DFT results

Crystal; Space group; Theory; Result
Cu2Se2SnTe2Zn; C2; r2SCAN+rVV10; stiffness coefficient c46 0.3 GPa
BaCuGe2; R-3m; DFT-r2SCAN; "interband part of Im ε(ω) at a photon energy of 3 eV 14; interband part of Im ε(ω) at a photon energy of 5 eV 6.4"